First-principles data

According to HSE06, Be2MgS3 (space group Cc) has a calculated least direct gap of 4.36 eV, a density of 2.29 g/cm³ and an energy above competing phases of 64 meV/atom.
At the r²SCAN level, MnFe3Co4 (space group Im-3m) shows a largest atomic moment of 3.30 μB, a magnetisation of 2.39 T, a size of the spin polarisation at Fermi level of 63 % and a lead of parallel spins over the best other order of 198 meV per magnetic atom.
At the PBEsol level, the (10-11) face of NH4Ga3F9 (space group P63mc) (remark: perhaps lowered by a distortion) shows a surface energy of 0.06 J/m².
According to r2SCAN+rVV10, the (100) face of Sn3As3P (space group I213) has a surface energy of 0.59 J/m².
According to r2SCAN with independent particles and HSE06's gap, at 589 nm, Nb4Li2O11 (space group R3c) (gap: HSE06, wavelength: 589, thickness: 500) has a refractive index at 589 nm, if that lies below the direct gap of 2.27 and a birefringence at 589 nm, if that lies below the direct gap of 0.059.
At the r2SCAN+rVV10 level, LaTl2KS3 (space group P21/m) shows a magnetic moment of 0.00 μB per atom.
According to r2SCAN+rVV10, Ag2HgZn2 (space group I4mm) has a shear modulus of 19 GPa and a Young's modulus of 52 GPa.
At the r²SCAN level, BaPTe3 (space group P21/c) (temperature: 300) shows a lattice thermal conductivity along c at 300 K by the Boltzmann equation in r2SCAN of 0.58 W/(m K).
According to r²SCAN, Mg2SrSi2O7 (space group Cmcm) has a density of 3.14 g/cm³, an energy above competing phases of 31 meV/atom and a cohesive energy of 6.00 eV/atom.
According to HSE06, on the structure from r2SCAN, of the electrons alone, at long wavelengths, TiCuGd2O6 (space group P21/m) has a refractive index of 2.203 and a birefringence of 0.072.
According to full matrix elements in PBEsol, on HSE06's bands, CdZnSeS (space group R3m) has an electron mobility from full matrix elements of 590 cm²/(V s).
According to r2SCAN+rVV10, the (120) face of CuAg2AsSe2S2 (space group Pmn21) has a surface energy of 0.33 J/m².